TlPdRhF6 (P312) by DFT-r2SCAN -> mean Bader charge (Tl) 0.95 e, mean Bader charge (Pd) 1.30 e, mean Bader charge (Rh) 1.66 e, mean Bader charge (F) -0.65 e